Simulation summary

With DFT (PBEsol), we obtain for Sc at the Zr position (Sc(Zr)) in ZrS (zirconium monosulfide) (space group #129) (1 of 16 replaced) an energy of substitution of -0.64 eV. Calculations on Sr at the Ca position (Sr(Ca)) in beta-CaB2H8 (space group #84) (1 of 4 replaced) with PET-MAD-S 1.6 (machine-learned potential) yield an energy of substitution of -0.32 eV. With rVV10, we obtain for P substituting for Te (5-fold site) in TaCoTe2 (space group P21/c) (1 in 16) an energy of substitution of -0.35 eV. Calculations on Ga substituting for Si (site 3 of 3) in Si4GeSn3 (space group Pmm2) (1 in 16) with DFT (PBEsol) yield an energy of substitution of -0.06 eV. With HSE06 hybrid DFT, we obtain for Ni at the Mg position (Ni(Mg)) in NaCl-type magnesium selenide (1 of 27 replaced) an energy of substitution of 1.81 eV. With MS1, we obtain for Hg substituting for Cu in Cu2ZnGeTe4 (space group I-42m) (1 in 8) (remark: doubtful: it includes the strain energy of another functional's geometry) an energy of substitution of 0.32 eV. Calculations on Zn at the Li position (Zn(Li)) in LiSbF6 (lithium hexafluoroantimonate) (space group #148) (1 of 4 replaced) with PBEsol+D3(BJ) (remark: doubtful: it includes the strain energy of another functional's geometry) yield an energy of substitution of 3.58 eV. With r2SCAN+rVV10, we obtain for Au at the Ni position (Au(Ni)) (next to 2 Cr, 2 Fe and 8 Ni) in CrFeNi6 (space group #123) (1 of 24 replaced) (remark: doubtful: it includes the strain energy of another functional's geometry) an energy of substitution of 0.63 eV. With r2SCAN+SOC, we obtain for Si at the Ga position (Si(Ga)) (10-fold site) in Mg6Ga5N (space group #167) (1 of 10 replaced) an energy of substitution of 0.70 eV. Calculations on Zr at the Nb position (Zr(Nb)) (next to 12 Nb, 1 Pd and 1 W) in Nb6WPd (space group #139) (1 of 24 replaced) with r2SCAN+SOC (remark: doubtful: it includes the strain energy of another functional's geometry) yield an energy of substitution of 0.37 eV. Calculations on S at the At position (S(At)) in Ca2SbAt (space group #166) (1 of 7 replaced) with r2SCAN+rVV10 (remark: doubtful: it includes the strain energy of another functional's geometry) yield an energy of substitution of 0.15 eV. Calculations on Ga at the Si position (Ga(Si)) (site 1 of 4) in HfW2TiSi4 (space group #6) (1 of 16 replaced) with DFT-LDA (remark: doubtful: it includes the strain energy of another functional's geometry) yield an energy of substitution of 0.85 eV. With rVV10, we obtain for Ti substituting for Zr in Zr2Si (space group I4/mcm) (1 in 16) (remark: doubtful: it includes the strain energy of another functional's geometry) an energy of substitution of 0.43 eV. Calculations on Ir at the Zn position (Ir(Zn)) in stannite Cu2ZnSiTe4 (1 of 4 replaced) with r2SCAN meta-GGA (remark: doubtful) yield an energy of substitution of 2.15 eV. With HSE06 hybrid DFT, we obtain for S at the P position (S(P)) in Cd2Si2PAs3 (space group #5) (1 of 4 replaced) (remark: doubtful: it includes the strain energy of another functional's geometry) an energy of substitution of 0.81 eV. With DFT (PBEsol), we obtain for Zn substituting for Sn (site 3 of 3) in MgLa2Pt3Sn4 (space group C222) (1 in 12) (remark: doubtful) an energy of substitution of 0.87 eV. Calculations on Ta at the Y position (Ta(Y)) in Y2PTe (space group #194) (1 of 16 replaced) with DFT (PBEsol) yield an energy of substitution of 2.99 eV. With HSE06 hybrid DFT, we obtain for O substituting for N (site 1 of 3) in SrMg2CrN4 (space group Pmn21) (1 in 16) an energy of substitution of -3.24 eV. Calculations on As at the Te position (As(Te)) (site 2 of 2) in Ag2ZnSnSTe3 (space group #8) (1 of 12 replaced) with r2SCAN+D3(BJ)-ATM (remark: doubtful: it includes the strain energy of another functional's geometry) yield an energy of substitution of 0.74 eV. Calculations on Rb substituting for K (site 2 of 3) in K3WO3F3 (space group R3) (1 in 12) with r2SCAN meta-GGA yield an energy of substitution of 0.24 eV. Calculations on Nb at the Ti position (Nb(Ti)) (site 2 of 3) in Ti5Cu3 (space group #123) (1 of 20 replaced) with DFT-LDA (remark: doubtful: it includes the strain energy of another functional's geometry) yield an energy of substitution of 0.47 eV. With r2SCAN meta-GGA, we obtain for Ba at the Sr position (Ba(Sr)) (8-fold site) in Sr3SiO5 (tristrontium silicate) (space group #140) (1 of 12 replaced) an energy of substitution of 0.61 eV. With DFT (PBEsol), we obtain for Y substituting for Cd in CdIn2O4 (space group I41/amd) (1 in 4) an energy of substitution of -4.94 eV. Calculations on Se at the S position (Se(S)) in 1T-titanium disulfide (space group #164) (1 of 18 replaced) with PET-MAD-S 1.6+D3(BJ) (machine-learned potential) yield an energy of substitution of 0.45 eV.